Formula; Symmetry; Theory; Result
AgPd2Sn8; C2/m, #12; r²SCAN; "unscreened plasma energy of the conduction electrons 4.76 eV; lowest principal unscreened plasma frequency 4.36 eV; ħω of the lowest plasmon 12.61 eV; plasmonic FOM (−Re ε/Im ε) at 633 nm 0.72; solar absorptance αs (opaque) 27 %; T_vis of a 10 nm film 17 %"
Cu6GeZn8; R-3, #148; r²SCAN; "unscreened plasma energy of the conduction electrons 5.97 eV; lowest principal unscreened plasma frequency 5.21 eV; ħω of the lowest plasmon 13.65 eV; plasmonic FOM (−Re ε/Im ε) at 633 nm 0.80; solar absorptance αs (opaque) 27 %; T_vis of a 10 nm film 24 %"
La3Ir4Ga2; C2/m; r²SCAN; "unscreened plasma energy of the conduction electrons 3.35 eV; lowest principal unscreened plasma frequency 2.25 eV; ħω of the lowest plasmon 12.50 eV; plasmonic FOM (−Re ε/Im ε) at 633 nm 0.04; solar absorptance αs (opaque) 43 %; T_vis of a 10 nm film 25 %"
CuIn2; C2/c, #15; r²SCAN; "unscreened plasma energy of the conduction electrons 9.10 eV; lowest principal unscreened plasma frequency 8.97 eV; ħω of the lowest plasmon 11.89 eV; plasmonic FOM (−Re ε/Im ε) at 633 nm 0.98; solar absorptance αs (opaque) 17 %; T_vis of a 10 nm film 13 %"
LaRh5As2; Immm; r²SCAN; "unscreened plasma energy of the conduction electrons 3.54 eV; lowest principal unscreened plasma frequency 2.90 eV; ħω of the lowest plasmon 14.70 eV; plasmonic FOM (−Re ε/Im ε) at 633 nm 0.05; solar absorptance αs (opaque) 41 %; T_vis of a 10 nm film 20 %"
Al3Pd7; C2/m, #12; r²SCAN; "unscreened plasma energy of the conduction electrons 4.28 eV; lowest principal unscreened plasma frequency 3.51 eV; plasmonic FOM (−Re ε/Im ε) at 633 nm 0.31; solar absorptance αs (opaque) 36 %; T_vis of a 10 nm film 24 %; absorptive part ε2 of the interband dielectric function averaged from 800 to 2500 nm 44"
InPd5Sc6; Immm, #71; r²SCAN; "unscreened plasma energy of the conduction electrons 4.71 eV; lowest principal unscreened plasma frequency 4.12 eV; ħω of the lowest plasmon 11.88 eV; plasmonic FOM (−Re ε/Im ε) at 633 nm 0.49; solar absorptance αs (opaque) 40 %; T_vis of a 10 nm film 55 %"
CeLa2N4Y; P2/m, #10; r²SCAN; "unscreened plasma energy of the conduction electrons 3.01 eV; lowest principal unscreened plasma frequency 2.64 eV; ħω of the lowest plasmon 1.53 eV; extent of the optically clear region above the plasmon energy 0.00 eV; solar absorptance αs (opaque) 67 %; T_vis of a 10 nm film 61 %"
Ca2Pt5InAl2; P4/mbm; r²SCAN; "unscreened plasma energy of the conduction electrons 5.00 eV; lowest principal unscreened plasma frequency 4.01 eV; ħω of the lowest plasmon 15.70 eV; plasmonic FOM (−Re ε/Im ε) at 633 nm 0.77; solar absorptance αs (opaque) 31 %; T_vis of a 10 nm film 30 %"
Ce2Ru2Sn; Cmmm, #65; r²SCAN; "unscreened plasma energy of the conduction electrons 2.95 eV; lowest principal unscreened plasma frequency 1.99 eV; ħω of the lowest plasmon 13.87 eV; solar absorptance αs (opaque) 41 %; T_vis of a 10 nm film 16 %; spectral extent of optical hyperbolicity 0.00 eV"
Cu6Ga2Zn3; C2/m, #12; r²SCAN; "unscreened plasma energy of the conduction electrons 6.07 eV; lowest principal unscreened plasma frequency 5.45 eV; ħω of the lowest plasmon 13.65 eV; plasmonic FOM (−Re ε/Im ε) at 633 nm 0.70; solar absorptance αs (opaque) 27 %; T_vis of a 10 nm film 23 %"
PtSnTi6; Pm-3, #200; r²SCAN; "unscreened plasma energy of the conduction electrons 2.43 eV; ħω of the lowest plasmon 17.05 eV; plasmonic FOM (−Re ε/Im ε) at 633 nm 0.63; solar absorptance αs (opaque) 37 %; T_vis of a 10 nm film 28 %; absorptive part ε2 of the interband dielectric function averaged from 800 to 2500 nm 55"
LaMg2Ge2; I4/mmm; r²SCAN; "unscreened plasma energy of the conduction electrons 4.67 eV; lowest principal unscreened plasma frequency 3.35 eV; ħω of the lowest plasmon 13.72 eV; solar absorptance αs (opaque) 46 %; T_vis of a 10 nm film 24 %; spectral extent of optical hyperbolicity 0.16 eV"
1T-TiTe2; P-3m1; r2SCAN+rVV10; "unscreened plasma energy of the conduction electrons 2.76 eV; lowest principal unscreened plasma frequency 1.92 eV; ħω of the lowest plasmon 17.63 eV; solar absorptance αs (opaque) 55 %; T_vis of a 10 nm film 44 %; spectral extent of optical hyperbolicity 0.00 eV"
Pd2Zn3; R-3m, #166; r²SCAN; "unscreened plasma energy of the conduction electrons 6.57 eV; lowest principal unscreened plasma frequency 4.89 eV; ħω of the lowest plasmon 12.91 eV; plasmonic FOM (−Re ε/Im ε) at 633 nm 0.77; solar absorptance αs (opaque) 32 %; T_vis of a 10 nm film 34 %"
CrHfSi; P-62m, #189; r²SCAN; "unscreened plasma energy of the conduction electrons 2.93 eV; lowest principal unscreened plasma frequency 1.53 eV; ħω of the lowest plasmon 18.93 eV; solar absorptance αs (opaque) 46 %; T_vis of a 10 nm film 22 %; spectral extent of optical hyperbolicity 0.00 eV"
Pd5Pt6V; Cmmm, #65; r²SCAN; "unscreened plasma energy of the conduction electrons 4.70 eV; lowest principal unscreened plasma frequency 4.18 eV; plasmonic FOM (−Re ε/Im ε) at 633 nm 0.88; solar absorptance αs (opaque) 23 %; T_vis of a 10 nm film 14 %; spectral extent of optical hyperbolicity 0.00 eV"
Fe6Ge2Si; P-62m, #189; r²SCAN; "unscreened plasma energy of the conduction electrons 3.35 eV; lowest principal unscreened plasma frequency 3.18 eV; ħω of the lowest plasmon 21.00 eV; plasmonic FOM (−Re ε/Im ε) at 633 nm 0.18; solar absorptance αs (opaque) 40 %; T_vis of a 10 nm film 21 %"
Ca2Ge4Ir3Ru; P-4m2, #115; r²SCAN; "unscreened plasma energy of the conduction electrons 4.24 eV; lowest principal unscreened plasma frequency 2.78 eV; ħω of the lowest plasmon 18.33 eV; plasmonic FOM (−Re ε/Im ε) at 633 nm 0.12; solar absorptance αs (opaque) 41 %; T_vis of a 10 nm film 26 %"
Cu2PtTiZn; P21/m, #11; r²SCAN; "unscreened plasma energy of the conduction electrons 3.25 eV; lowest principal unscreened plasma frequency 2.34 eV; ħω of the lowest plasmon 13.69 eV; solar absorptance αs (opaque) 43 %; T_vis of a 10 nm film 21 %; spectral extent of optical hyperbolicity 0.00 eV"
BZn23Zr6; Fm-3m, #225; r²SCAN; "unscreened plasma energy of the conduction electrons 2.32 eV; ħω of the lowest plasmon 14.73 eV; solar absorptance αs (opaque) 42 %; T_vis of a 10 nm film 19 %; absorptive part ε2 of the interband dielectric function averaged from 800 to 2500 nm 39"
GaHfPtRh; I-4m2, #119; r²SCAN; "unscreened plasma energy of the conduction electrons 2.59 eV; lowest principal unscreened plasma frequency 1.98 eV; ħω of the lowest plasmon 16.68 eV; solar absorptance αs (opaque) 47 %; T_vis of a 10 nm film 19 %; spectral extent of optical hyperbolicity 0.00 eV"
CaSc2; P4/nmm, #129; r²SCAN; "unscreened plasma energy of the conduction electrons 1.82 eV; lowest principal unscreened plasma frequency 1.28 eV; ħω of the lowest plasmon 11.15 eV; plasmonic FOM (−Re ε/Im ε) at 633 nm 0.66; solar absorptance αs (opaque) 41 %; T_vis of a 10 nm film 44 %"
Ca2GaGe4Pd3; P-4m2, #115; r²SCAN; "unscreened plasma energy of the conduction electrons 5.03 eV; lowest principal unscreened plasma frequency 3.81 eV; ħω of the lowest plasmon 13.87 eV; plasmonic FOM (−Re ε/Im ε) at 633 nm 0.53; solar absorptance αs (opaque) 38 %; T_vis of a 10 nm film 39 %"